First-principles data

## LaIrZn intermetallic (space group Pnma), (010)-oriented surface, 8.3 Å thick film
HSE03 results
WF: 2.99 eV

## ordered W0.75Mo0.25C (space group Imm2), (100)-oriented surface, 7.2 Å thick film
r2SCAN results
mean nearest-neighbour distance: 2.115 Å
distance between the top and bottom atomic planes of the slab: 5.639 Å
minimum distance between any two atoms: 2.034 Å

## Nb4SnC2P (space group P-6m2), Bi substituting for Sn, 1 in 4
MS1 results
remark: doubtful: it includes the strain energy of another functional's geometry
substitution energy E_sub: 0.86 eV

## TiPdNi4 (space group F-43m), neutral Ti-on-Pd antisite, 24-atom cell
r2SCAN results
average DOS within approximately ±0.4 eV of the Fermi level: 0.874 states/eV per atom